First-principles data

Crystal  Case  Theory  Remark  Lower bound on log10 of the oxidized Co:SiO2 uptake-rate ratio at 150 °C  Lower bound on log10 of the oxidized Co:SiO2 uptake-rate ratio at 250 °C  Lower bound on log10 of the oxidized Co:SiO2 uptake-rate ratio at 350 °C  Upper limit of log10 of the uptake rate on oxidized Co over that on SiO2 at 150 °C  Upper limit of log10 of the uptake rate on oxidized Co over that on SiO2 at 250 °C  Upper limit of log10 of the uptake rate on oxidized Co over that on SiO2 at 350 °C
wurtzite CoO(0001) with 5.7 bridging OH per nm² (a model of cobalt's native oxide) versus amorphous SiO2 with 4.1 OH per nm²  initial uptake of (1-ethyl-1,4-cyclohexadiene)(ethylbenzene)ruthenium with no inhibitor, precursor at 10 Pa  transition-state theory on r2SCAN+rVV10 (no better than guessing on published processes)  this method missed its lab check on sticking probabilities; first steps on ideal surfaces, not a film's selectivity; one patch of a glass that a learned potential made; the limits are for a further step that takes 1 s or no time; the reference surface relaxed to a lower form; the slab has a lower form; this approach missed its lab check on selectivity; uptake on SiO2 is rough; uptake on oxidised Co may be too low  -9.1  -8.0  -6.8  -4.7  -0.8  0.8